Calculated properties

| compound | system | theory | remark | result |
|---|---|---|---|---|
| fragmentation pathway [WCl5(NCO)]⁺ → WCl4(NCO) + [Cl]⁺ (gas phase) | - | ωB97M-V//ωB97X-D3(BJ) | not checked against measurements; far from the other functionals | dissociation energy at 0 K 4.95 eV |
| the aqueous oxidation of the Si-Si bond of SiF-Si across the dimer of a nine-atom cage cut from Si(100) and capped with H (a cluster model of silicon) by HO2⁻ | 3 further explicit waters, etchant at 1 mol/L, multistep oxidation | LC-ωPBE-D3(BJ)/SMD//B3LYP-D4 | this method missed its lab check | Gibbs energy barrier at 25 °C (largest rise from the reactants or any minimum reached first, even off the path) 70.3 kJ/mol; log10 of the Eyring rate per bond in s⁻¹ (25 °C, 1 mol/L of etchant) 0.5 |